{"formula": "LuGa2AlO6", "sg": "Cm", "xc": "SevenNet-l3i5+D3(BJ) (machine-learned potential)", "remark": "doubtful: it relaxed to a cell whose proportions differ from the given one's by over 8%", "formation enthalpy [eV/atom]": -2.60}
{"formula": "TiNbO4", "sg": "P-4m2", "xc": "PBE", "atomic volume [Å³/atom]": 10.6}
{"formula": "ZrHfB₂", "sg": "P4/mmm, no. 123", "case": "fixed HfZrC₂ cell", "xc": "PET-MAD-S 1.6 (machine-learned potential)", "arithmetic mean of the Voigt and Reuss shear moduli [GPa]": 121.5, "VRH Young's modulus [GPa]": 306.0, "elastic stiffness constant C11 [GPa]": 363.6, "elastic stiffness constant C12 [GPa]": 177.1, "elastic stiffness constant C13 [GPa]": 93.83, "elastic stiffness constant C33 [GPa]": 446.5}
{"formula": "Si₂AsP", "case": "2D slab, isotropic in-plane strain of +2%", "xc": "PBEsol", "calculated E_gap [eV]": 1.55}